Relaxed structures from a DFT study of interstitial Si at the Si core of the Lomer edge dislocation in SiC (F-43m)

They can include metastable forms and reference structures, such as a clean host or a free molecule. Learned potentials proposed many of the starting structures, and made any amorphous part.

The defect in the dipole's cell (C280Si281, charge -2), relaxed in r2SCAN:
561
Lattice="15.3561 -15.482 -1.5404 15.3562 15.482 1.5401 0 0 12.3218" pbc="T T T"
Si 15.265 -13.827 0
C 16.896 -12.729 0.001
C 13.887 -12.648 0.001
Si 15.746 -9.392 0.001
Si 18.832 -9.448 0.002
Si 12.736 -9.311 0.001
Si 9.73 -9.199 0.001
C 20.443 -8.37 0.001
C 14.275 -8.257 0.001
C 17.316 -8.308 0.001
C 8.191 -8.184 0.001
C 11.269 -8.197 0.001
Si 6.651 -5.146 0.002
Si 9.725 -5.139 0.002
Si 12.733 -5.05 0.003
Si 15.741 -4.986 0.001
Si 18.832 -4.957 0.001
Si 21.969 -4.894 0.001
Si 25.114 -4.89 0
C 8.186 -4.152 0.003
C 5.17 -4.054 0.001
C 11.191 -4.03 0.006
C 14.173 -3.9 0
C 17.227 -3.864 0.001
C 20.348 -3.799 0.001
C 26.737 -3.795 -0.001
C 23.542 -3.701 0
Si 6.982 -1.04 -0.026
Si 9.317 -0.955 0.005
Si 4.055 -0.754 -0.033
Si 12.239 -0.669 -0.008
Si 1.067 -0.603 -0.001
Si 15.281 -0.585 -0.001
Si 18.373 -0.523 0
Si 28.702 -0.524 0
Si 21.555 -0.373 0.001
Si 25.522 -0.372 0
C 15.024 -14.914 1.542
Si 14.063 -11.561 1.541
Si 17.105 -11.635 1.541
C 18.755 -10.568 1.541
C 15.655 -10.485 1.542
C 12.672 -10.366 1.541
Si 8.19 -7.17 1.541
Si 11.272 -7.173 1.541
Si 14.287 -7.184 1.541
Si 17.331 -7.192 1.542
Si 20.444 -7.212 1.54
Si 23.551 -7.212 1.541
C 6.643 -6.162 1.541
C 9.734 -6.16 1.541
C 12.776 -6.104 1.541
C 15.793 -6.081 1.541
C 18.875 -6.084 1.541
C 21.993 -6.048 1.541
Si 8.181 -3.14 1.541
Si 5.229 -3.011 1.541
Si 11.109 -2.97 1.54
Si 14.052 -2.812 1.54
Si 17.111 -2.757 1.541
Si 20.263 -2.669 1.542
Si 26.813 -2.671 1.54
Si 23.536 -2.54 1.541
C 6.755 -2.029 1.54
C 9.573 -1.983 1.54
C 3.866 -1.797 1.541
C 12.459 -1.746 1.54
C 15.485 -1.672 1.54
C 18.578 -1.616 1.541
C 28.501 -1.618 1.54
C 21.781 -1.485 1.541
C 25.301 -1.484 1.541
Si 7.968 1.056 1.542
Si 5.762 1.212 1.539
Si 10.409 1.501 1.54
Si 2.927 1.57 1.542
Si 13.431 1.61 1.539
Si 16.46 1.666 1.54
Si 19.454 1.76 1.541
Si 27.629 1.758 1.541
Si 22.257 2.085 1.541
Si 24.829 2.086 1.54
C 4.607 2.633 1.542
C 8.802 2.65 1.54
C 11.805 2.686 1.539
C 14.846 2.766 1.539
C 17.85 2.835 1.54
C 20.713 3.054 1.541
C 26.377 3.054 1.54
C 23.545 3.325 1.541
Si 6.641 5.928 1.541
Si 9.799 5.974 1.54
Si 12.931 6.052 1.539
Si 15.998 6.091 1.54
Si 19.002 6.169 1.541
Si 22.007 6.282 1.541
C 8.205 7.103 1.541
C 11.329 7.148 1.539
C 14.436 7.189 1.539
C 17.466 7.226 1.54
C 20.468 7.285 1.541
Si 18.988 10.412 1.541
Si 12.9 10.53 1.539
Si 15.983 10.484 1.538
C 14.5 11.616 1.539
C 17.544 11.561 1.536
Si 15.292 -13.825 3.08
C 16.946 -12.729 3.081
C 13.904 -12.649 3.081
Si 15.746 -9.392 3.082
Si 18.83 -9.448 3.08
Si 12.736 -9.311 3.081
Si 9.729 -9.199 3.081
C 20.442 -8.372 3.077
C 14.275 -8.257 3.081
C 17.316 -8.308 3.081
C 8.19 -8.184 3.081
C 11.269 -8.197 3.08
Si 6.651 -5.145 3.08
Si 9.725 -5.139 3.079
Si 12.733 -5.05 3.078
Si 15.741 -4.986 3.081
Si 18.831 -4.957 3.082
Si 21.969 -4.894 3.082
Si 25.113 -4.89 3.082
C 8.186 -4.152 3.078
C 5.17 -4.053 3.082
C 11.19 -4.03 3.075
C 14.172 -3.9 3.081
C 17.227 -3.864 3.081
C 20.347 -3.799 3.082
C 26.736 -3.795 3.081
C 23.541 -3.701 3.082
Si 6.983 -1.04 3.107
Si 9.315 -0.956 3.076
Si 4.054 -0.754 3.115
Si 12.238 -0.669 3.088
Si 1.068 -0.603 3.082
Si 15.281 -0.585 3.082
Si 18.373 -0.523 3.082
Si 28.702 -0.524 3.081
Si 21.555 -0.373 3.082
Si 25.522 -0.372 3.081
C 10.559 0.395 3.09
C 2.715 0.484 3.085
C 13.624 0.517 3.08
C 16.693 0.576 3.08
C 19.774 0.674 3.081
C 27.307 0.674 3.081
C 22.725 1.069 3.081
C 24.359 1.07 3.081
Si 4.889 3.737 3.076
Si 8.336 3.651 3.092
Si 11.548 3.783 3.083
Si 14.648 3.856 3.079
Si 17.675 3.919 3.08
Si 20.616 4.102 3.081
Si 26.474 4.105 3.081
Si 23.545 4.29 3.081
C 6.626 4.743 3.061
C 9.865 4.845 3.101
C 13.022 4.946 3.084
C 16.094 5.005 3.081
C 19.067 5.116 3.081
C 22.019 5.277 3.081
C 25.073 5.277 3.081
Si 11.306 8.289 3.084
Si 14.409 8.293 3.081
Si 17.445 8.29 3.081
Si 20.463 8.305 3.081
C 9.745 9.441 3.081
C 12.866 9.411 3.082
C 15.941 9.399 3.081
C 18.954 9.369 3.081
Si 17.646 12.634 3.081
Si 14.605 12.714 3.081
C 16.225 13.793 3.081
C 5.67 0.247 3.151
C 15.052 -14.909 4.622
Si 14.069 -11.561 4.621
Si 17.116 -11.633 4.621
C 18.756 -10.568 4.621
C 15.66 -10.487 4.622
C 12.675 -10.368 4.621
Si 8.191 -7.17 4.62
Si 11.273 -7.173 4.619
Si 14.287 -7.184 4.62
Si 17.33 -7.192 4.622
Si 20.443 -7.214 4.621
Si 23.545 -7.214 4.622
C 6.644 -6.163 4.62
C 9.735 -6.16 4.618
C 12.776 -6.103 4.618
C 15.793 -6.081 4.621
C 18.875 -6.085 4.621
C 21.991 -6.048 4.622
Si 8.191 -3.149 4.619
Si 5.228 -3.026 4.632
Si 11.124 -2.988 4.618
Si 14.056 -2.815 4.623
Si 17.111 -2.758 4.622
Si 20.263 -2.669 4.623
Si 26.815 -2.67 4.621
Si 23.536 -2.54 4.622
C 6.747 -2.056 4.64
C 9.604 -2.011 4.612
C 3.87 -1.807 4.647
C 12.466 -1.753 4.623
C 15.486 -1.672 4.622
C 18.578 -1.616 4.622
C 28.505 -1.617 4.622
C 21.781 -1.485 4.622
C 25.303 -1.483 4.621
Si 6.13 1.386 4.61
Si 10.195 1.451 4.62
Si 3.004 1.578 4.617
Si 13.36 1.603 4.618
Si 16.435 1.664 4.62
Si 19.445 1.76 4.621
Si 27.639 1.759 4.621
Si 22.255 2.085 4.622
Si 24.831 2.086 4.621
C 8.261 2.42 4.582
C 4.742 2.645 4.619
C 11.64 2.671 4.62
C 14.79 2.764 4.619
C 17.83 2.835 4.62
C 20.707 3.053 4.622
C 26.382 3.053 4.621
C 23.544 3.325 4.621
Si 6.637 5.923 4.615
Si 9.791 5.97 4.634
Si 12.924 6.052 4.625
Si 15.994 6.091 4.621
Si 19 6.169 4.621
Si 22.006 6.282 4.621
C 8.199 7.1 4.62
C 11.323 7.148 4.63
C 14.431 7.188 4.623
C 17.463 7.225 4.622
C 20.467 7.284 4.621
Si 18.987 10.412 4.622
Si 12.899 10.53 4.623
Si 15.982 10.485 4.623
C 14.5 11.616 4.623
C 17.543 11.561 4.625
Si 15.303 -13.822 6.161
C 16.96 -12.728 6.162
C 13.911 -12.649 6.162
Si 15.747 -9.393 6.161
Si 18.83 -9.448 6.162
Si 12.737 -9.311 6.161
Si 9.73 -9.199 6.161
C 20.437 -8.369 6.162
C 14.276 -8.257 6.16
C 17.316 -8.308 6.162
C 8.191 -8.184 6.16
C 11.27 -8.197 6.16
Si 6.653 -5.151 6.161
Si 9.73 -5.144 6.16
Si 12.739 -5.056 6.16
Si 15.743 -4.987 6.162
Si 18.832 -4.958 6.163
Si 21.968 -4.895 6.162
Si 25.112 -4.89 6.162
C 8.191 -4.161 6.159
C 5.17 -4.066 6.167
C 11.199 -4.04 6.159
C 14.175 -3.903 6.162
C 17.228 -3.865 6.162
C 20.347 -3.799 6.162
C 26.738 -3.794 6.161
C 23.541 -3.701 6.162
Si 7.03 -1.038 6.165
Si 9.34 -1.016 6.158
Si 4.147 -0.7 6.165
Si 12.216 -0.669 6.161
Si 1.102 -0.594 6.161
Si 15.269 -0.583 6.161
Si 18.368 -0.522 6.162
Si 28.716 -0.522 6.161
Si 21.554 -0.373 6.162
Si 25.526 -0.371 6.161
C 5.87 0.363 6.17
C 10.495 0.389 6.162
C 2.778 0.503 6.163
C 13.595 0.521 6.16
C 16.679 0.579 6.161
C 19.768 0.675 6.161
C 27.319 0.676 6.162
C 22.725 1.069 6.162
C 24.361 1.07 6.161
Si 8.203 3.57 6.151
Si 4.902 3.755 6.162
Si 11.489 3.771 6.161
Si 14.621 3.854 6.16
Si 17.664 3.919 6.16
Si 20.612 4.102 6.162
Si 26.477 4.104 6.161
Si 23.544 4.29 6.161
C 6.6 4.763 6.156
C 9.794 4.785 6.16
C 12.987 4.931 6.16
C 16.077 5 6.16
C 19.06 5.114 6.161
C 22.017 5.276 6.161
C 25.074 5.276 6.161
Si 11.302 8.287 6.166
Si 14.405 8.293 6.163
Si 17.443 8.289 6.162
Si 20.462 8.304 6.161
C 9.742 9.44 6.162
C 12.864 9.411 6.164
C 15.939 9.398 6.164
C 18.953 9.367 6.162
Si 17.649 12.632 6.174
Si 14.61 12.717 6.163
C 16.233 13.797 6.165
C 15.052 -14.909 7.701
Si 14.069 -11.561 7.702
Si 17.116 -11.633 7.703
C 18.756 -10.568 7.704
C 15.66 -10.487 7.702
C 12.675 -10.367 7.701
Si 8.192 -7.172 7.701
Si 11.275 -7.174 7.701
Si 14.289 -7.186 7.701
Si 17.331 -7.193 7.703
Si 20.443 -7.214 7.704
Si 23.546 -7.214 7.701
C 6.646 -6.166 7.701
C 9.737 -6.162 7.701
C 12.779 -6.106 7.701
C 15.794 -6.083 7.702
C 18.876 -6.086 7.703
C 21.992 -6.048 7.702
Si 8.192 -3.159 7.702
Si 5.245 -3.019 7.702
Si 11.128 -2.997 7.701
Si 14.053 -2.814 7.701
Si 17.109 -2.757 7.702
Si 20.262 -2.669 7.703
Si 26.819 -2.669 7.701
Si 23.537 -2.54 7.702
C 6.765 -2.046 7.702
C 9.604 -2.028 7.701
C 3.912 -1.774 7.702
C 12.458 -1.751 7.701
C 15.481 -1.67 7.701
C 18.575 -1.615 7.702
C 28.514 -1.615 7.701
C 21.78 -1.484 7.702
C 25.306 -1.482 7.701
Si 6.223 1.431 7.701
Si 10.161 1.443 7.701
Si 3.035 1.591 7.702
Si 13.343 1.604 7.7
Si 16.427 1.665 7.701
Si 19.441 1.76 7.702
Si 27.644 1.76 7.701
Si 22.254 2.085 7.702
Si 24.832 2.086 7.701
C 8.197 2.404 7.701
C 4.769 2.648 7.703
C 11.613 2.664 7.699
C 14.777 2.764 7.7
C 17.824 2.835 7.7
C 20.705 3.052 7.702
C 26.384 3.053 7.701
C 23.544 3.324 7.702
Si 6.628 5.929 7.702
Si 9.762 5.941 7.701
Si 12.91 6.043 7.7
Si 15.987 6.088 7.7
Si 18.997 6.167 7.701
Si 22.006 6.281 7.701
C 8.191 7.098 7.702
C 11.305 7.13 7.7
C 14.421 7.181 7.7
C 17.458 7.221 7.7
C 20.466 7.283 7.701
Si 18.987 10.406 7.705
Si 12.901 10.532 7.702
Si 15.983 10.484 7.705
C 14.504 11.618 7.703
C 17.546 11.558 7.71
Si 15.291 -13.825 9.243
C 16.946 -12.729 9.243
C 13.904 -12.649 9.242
Si 15.746 -9.392 9.242
Si 18.83 -9.449 9.245
Si 12.736 -9.31 9.242
Si 9.73 -9.199 9.242
C 20.442 -8.372 9.247
C 14.275 -8.256 9.242
C 17.316 -8.308 9.243
C 8.191 -8.184 9.242
C 11.27 -8.196 9.242
Si 6.654 -5.151 9.242
Si 9.73 -5.145 9.243
Si 12.739 -5.056 9.242
Si 15.743 -4.987 9.242
Si 18.832 -4.958 9.243
Si 21.969 -4.894 9.243
Si 25.114 -4.89 9.24
C 8.191 -4.161 9.244
C 5.17 -4.066 9.236
C 11.199 -4.04 9.244
C 14.176 -3.903 9.241
C 17.228 -3.864 9.242
C 20.348 -3.799 9.242
C 26.739 -3.795 9.24
C 23.542 -3.701 9.242
Si 7.031 -1.037 9.238
Si 9.341 -1.016 9.245
Si 4.146 -0.699 9.238
Si 12.216 -0.669 9.241
Si 1.102 -0.594 9.242
Si 15.269 -0.583 9.242
Si 18.367 -0.522 9.242
Si 28.716 -0.522 9.241
Si 21.554 -0.373 9.242
Si 25.526 -0.371 9.242
C 5.87 0.363 9.234
C 10.495 0.389 9.239
C 2.778 0.503 9.242
C 13.595 0.521 9.24
C 16.679 0.579 9.241
C 19.768 0.675 9.241
C 27.319 0.676 9.242
C 22.725 1.069 9.242
C 24.362 1.07 9.242
Si 4.902 3.755 9.244
Si 11.489 3.771 9.239
Si 14.622 3.854 9.24
Si 17.664 3.919 9.241
Si 20.612 4.102 9.242
Si 26.477 4.105 9.241
Si 23.545 4.29 9.242
C 6.6 4.763 9.249
C 9.794 4.784 9.242
C 12.987 4.93 9.239
C 16.077 5 9.24
C 19.06 5.114 9.242
C 22.017 5.276 9.242
C 25.074 5.277 9.241
Si 11.302 8.286 9.236
Si 14.404 8.29 9.239
Si 17.442 8.286 9.241
Si 20.463 8.302 9.241
C 9.742 9.44 9.241
C 12.864 9.41 9.238
C 15.937 9.394 9.24
C 18.951 9.361 9.241
Si 17.671 12.647 9.242
Si 14.619 12.719 9.241
C 16.251 13.804 9.242
Si 8.204 3.57 9.252
C 15.023 -14.914 10.781
Si 14.063 -11.561 10.783
Si 17.104 -11.635 10.784
C 18.755 -10.568 10.785
C 15.655 -10.485 10.782
C 12.672 -10.366 10.782
Si 8.191 -7.17 10.783
Si 11.273 -7.173 10.783
Si 14.288 -7.184 10.783
Si 17.331 -7.192 10.783
Si 20.444 -7.212 10.785
Si 23.551 -7.212 10.782
C 6.645 -6.163 10.784
C 9.736 -6.16 10.784
C 12.776 -6.103 10.785
C 15.793 -6.081 10.783
C 18.876 -6.085 10.783
C 21.994 -6.048 10.783
Si 8.192 -3.149 10.784
Si 5.229 -3.026 10.772
Si 11.125 -2.988 10.784
Si 14.056 -2.815 10.78
Si 17.111 -2.758 10.782
Si 20.263 -2.669 10.783
Si 26.816 -2.671 10.78
Si 23.537 -2.54 10.782
C 6.748 -2.056 10.764
C 9.604 -2.011 10.791
C 3.87 -1.807 10.756
C 12.467 -1.754 10.778
C 15.486 -1.672 10.78
C 18.578 -1.616 10.782
C 28.506 -1.617 10.78
C 21.781 -1.485 10.782
C 25.303 -1.483 10.781
Si 6.13 1.386 10.794
Si 10.194 1.451 10.781
Si 3.004 1.578 10.787
Si 13.36 1.603 10.782
Si 16.435 1.664 10.782
Si 19.445 1.76 10.782
Si 27.639 1.759 10.782
Si 22.255 2.085 10.783
Si 24.831 2.086 10.782
C 8.261 2.419 10.82
C 4.742 2.645 10.787
C 11.64 2.671 10.779
C 14.79 2.764 10.78
C 17.83 2.835 10.781
C 20.707 3.053 10.782
C 26.382 3.054 10.781
C 23.544 3.325 10.782
Si 6.637 5.923 10.79
Si 9.791 5.97 10.768
Si 12.923 6.051 10.775
Si 15.993 6.09 10.78
Si 19.001 6.168 10.782
Si 22.007 6.282 10.782
C 8.199 7.1 10.783
C 11.323 7.147 10.771
C 14.43 7.186 10.777
C 17.463 7.223 10.781
C 20.468 7.284 10.782
Si 18.988 10.406 10.778
Si 12.901 10.53 10.779
Si 15.984 10.483 10.776
C 14.504 11.617 10.779
C 17.546 11.557 10.773
C 5.669 0.246 12.252
C 10.56 0.396 12.311
C 2.715 0.483 12.32
C 13.624 0.517 12.32
C 16.693 0.576 12.321
C 19.775 0.674 12.321
C 27.307 0.674 12.322
C 22.725 1.069 12.322
C 24.359 1.07 12.322
Si 8.335 3.65 12.311
Si 4.89 3.737 12.33
Si 11.547 3.783 12.317
Si 14.647 3.856 12.321
Si 17.676 3.919 12.322
Si 20.617 4.102 12.323
Si 26.475 4.105 12.322
Si 23.545 4.29 12.322
C 6.626 4.742 12.344
C 9.864 4.845 12.3
C 13.022 4.946 12.315
C 16.093 5.004 12.32
C 19.067 5.116 12.322
C 22.019 5.277 12.322
C 25.073 5.277 12.322
Si 11.307 8.288 12.318
Si 14.409 8.293 12.319
Si 17.446 8.289 12.321
Si 20.463 8.304 12.323
C 9.746 9.441 12.321
C 12.867 9.411 12.319
C 15.941 9.399 12.319
C 18.955 9.368 12.322
Si 17.649 12.632 12.309
Si 14.61 12.716 12.32
C 16.234 13.796 12.318
